Q: What does r2SCAN+rVV10 give for the etch step (*N)2(*NH)SiF + HF(g) + H2O(g) → (*N)(*NH)SiF2 + *NH + H2O(g) (HF breaking the Si-N back bond (to *N), with H2O as the proton's relay) on amorphous Si3N4 with 4.3 F and 4.3 NH per nm² (at the Si that starts bonded to F at 1.59, N at 1.69, N at 1.80 and N at 1.84 Å, whose 1.80 Å bond breaks, 1.16 nm² cell) (remark: one patch of a glass that a learned potential made; one site of one small amorphous model; the surface is metastable, as it has a lower form)?
A: The vacuum-aligned HOMO level of the starting slab is -6.24 eV, the slab conduction band minimum (CBM) including surface states, relative to vacuum, before reaction is -2.20 eV, the transition-state shift in the cell's outward dipole moment, referenced to the surface before the step is 0.40 e Å and the Hirshfeld charge of the reacting N in the TS is -0.30 e.

Q: What does r2SCAN+rVV10 give for the etch step (*Ge)2Ge(OH)2 + H2O(g) → (*Ge)Ge(OH)3 + *GeH (H2O breaking the Ge-Ge back bond; once the site has reacted with 1 H2O) on H-terminated Ge(111) (one H per surface Ge atom) (simulation cell of 1.25 nm²) (remark: its k-points omit Γ, so the gap may be too wide)?
A: The vacuum-aligned HOMO level of the starting slab is -4.83 eV and the slab conduction band minimum (CBM) including surface states, relative to vacuum, before reaction is -3.28 eV.

Task: estimate the r2SCAN+rVV10 result for the reaction SiH3* → SiH2* + H* (decomposition of an adsorbed fragment; the group's H moves to a surface C atom that is two bonds from its site) at two neighbouring top atoms (C-SiH3 and bare C) on otherwise H-terminated diamond(111) (in-plane supercell area of 0.88 nm²) (remark: its k-points omit Γ, so the gap may be too wide).
Answer: vacuum-referenced highest occupied level of the unreacted slab -4.31 eV and lowest unoccupied orbital energy of the unreacted slab on the vacuum scale -2.05 eV

Q: What does r2SCAN+rVV10 give for the reaction Zr(NEtMe)4 → Zr(NEtMe)3* + NEtMe* (dissociative adsorption) on bare α-Al2O3(0001) (1.37 nm² cell)?
A: The vacuum-referenced highest occupied level of the unreacted slab is -6.70 eV, the lowest unoccupied orbital energy of the unreacted slab on the vacuum scale is -1.34 eV and the Δμ_z per cell at the TS relative to the surface before reaction (z along the outward normal) is 0.52 e Å.